Simulation summary

* gallium monoxide [No. 44]: r2SCAN high-frequency relative permittivity 4.10, ionic dielectric constant 3.51, optical index n 2.03, Δn 0.260, R (below Eg) 0.115, electronic polarizability 3.71 Å³ per formula unit
* digallium tritelluride [No. 109], T = 600 K: r2SCAN+rVV10 median free path ℓ of the phonons that carry heat 13 nm, median speed of heat-carrying phonons 1.4 km s⁻¹, κ-weighted median phonon relaxation time 9.9 ps